Compound & Symmetry & Case & experimental value & Functional & Remark & Calculated band gap E$_g$ [eV] \\
\hline
InZrSe$_3$ & P-3m1 & - & - & HSE06 hybrid DFT & - & 1.02 \\
Ir$_5$Se$_8$ & C2/m & - & - & r2SCAN+rVV10 & - & 0.00 \\
Ti$_3$BeB$_5$ & Imma & - & - & r2SCAN meta-GGA & - & 0.00 \\
Cu$_2$Ge$_2$Te$_3$ & R-3m & - & - & HSE06 hybrid DFT & - & 0.91 \\
Be9Si3N10 & Pm & - & - & r2SCAN+rVV10 & - & 4.60 \\
MoIrPt & Imm2 & - & - & r2SCAN meta-GGA & - & 0.00 \\
CdGa18P18S & R3 & no spin & - & r2SCANh & - & 2.36 \\
CdTe$_3$ & Cc & - & - & HSE06 hybrid DFT & - & 0.92 \\
Cs$_2$Mg$_2$(SO$_4$)$_3$ & P2$_1$3 & - & - & HSE06 hybrid DFT & - & 7.83 \\
GePS & Pnna & - & - & r2SCAN meta-GGA & - & 2.09 \\
rutile SnO2 & P42/mnm & - & band gap = 3.6 eV (bulk) & DD-RSH-CAM with spin-orbit coupling & - & 4.14 \\
Ba3Al6Ge2O16 & P1 & - & - & HSE06 hybrid DFT & - & 5.45 \\
Hf$_3$Ti$_2$SiO$_{12}$ & I4$_1$/a & - & - & r2SCAN meta-GGA & - & 3.67 \\
ordered Hg$_{0.125}$Cd$_{0.875}$S$_2$ & R-3 & - & - & HSE06 hybrid DFT & - & 1.86 \\
ordered GaSb$_{0.5}$P$_{0.5}$ & I-42d & - & - & G0W0 with spin-orbit coupling & - & 1.54 \\
NaAc3GeTe3 & Pm-3m & - & - & r2SCAN+rVV10 & - & 0.00 \\
Ti$_4$B$_4$CN & R-3m & - & - & r2SCAN meta-GGA & - & 0.00 \\
Sr2TiMoO6 & Fm-3m & - & - & r2SCAN meta-GGA & - & 0.00 \\
Ti$_6$SiN$_4$ & Cmcm & - & - & r2SCAN meta-GGA & - & 0.00 \\
Mg$_2$FeGaAl$_2$O$_8$ & Imm2 & - & - & r2SCAN+U & - & 3.31 \\
TaV2O4F2 & P42/mnm & - & - & HSE06 hybrid DFT & - & 0.38 \\
Hg$_3$O(NO$_3$)N & P3m1 & - & - & HSE06 hybrid DFT & - & 2.49 \\
Mg7Sn2Bi2 & R-3m & - & - & HSE06 hybrid DFT & without spin-orbit coupling & 0.19 \\
WSi$_2$O$_7$ & Pa-3 & - & - & HSE06 hybrid DFT & - & 4.62 \\